Computed values

With DFT-r2SCAN, we obtain for YMo2Si2C (P4/mmm) a mean Bader basin volume V_Bader of Y of 15.0 Å³, a mean Bader basin volume V_Bader of Mo of 15.1 Å³, a mean Bader basin volume V_Bader of Si of 18.4 Å³ and a mean Bader basin volume V_Bader of C of 11.2 Å³.
Calculations on RuGe4P4 (P1) with DFT-HSE06 yield a computed band gap of 1.9 eV.